{"formula": "Ba3Sc2Bi4", "sg": "C2/m", "xc": "WC", "remark": "doubtful", "electron effective mass [mₑ]": 1.52}
{"formula": "orthorhombic ZnSiO3", "sg": "Amm2", "xc": "r2SCAN", "electron effective mass [mₑ]": 0.43}
{"formula": "orthorhombic rubidium gold germanide Rb3AuGe4", "sg": "Pmmn", "xc": "PBEsol", "electron effective mass [mₑ]": 0.68}
{"formula": "tetragonal hafnium zirconium nickel arsenide Hf2ZrNi4As4", "sg": "I-42m", "xc": "HSE06", "remark": "doubtful", "electron effective mass [mₑ]": 0.46}
{"formula": "tetragonal magnesium mercury zinc telluride Mg2Hg2ZnTe5", "sg": "I-4m2", "case": "+2% (001) biaxial strain", "xc": "r2SCAN", "electron effective mass [mₑ]": 0.10}
{"formula": "orthorhombic ordered Sc0.2Al0.8N", "sg": "Immm", "case": "-1.2% (001) biaxial strain", "xc": "LAK", "electron effective mass [mₑ]": 0.55}
{"formula": "trigonal InSbSSe2", "sg": "P3m1", "xc": "HSE06+D3(BJ)", "electron effective mass [mₑ]": 0.17}
{"formula": "rhombohedral ordered AlAs0.875Sb0.125", "sg": "R3", "xc": "TASK", "electron effective mass [mₑ]": 0.16}
{"formula": "trigonal lead magnesium chloride PbMg2Cl6", "sg": "P-31m", "xc": "PBEsol", "electron effective mass [mₑ]": 0.83}
{"formula": "CsSbTe2", "sg": "R3m", "case": "+3.6% shear strain between [0001] and [11-20]", "xc": "r2SCAN", "electron effective mass [mₑ]": 0.16}
{"formula": "gamma-TeO2", "sg": "P212121", "xc": "r2SCAN", "electron effective mass [mₑ]": 0.67}
{"formula": "triclinic scandium indium aluminum nitride Sc2InAl2N5", "sg": "P-1", "xc": "N12", "electron effective mass [mₑ]": 0.65}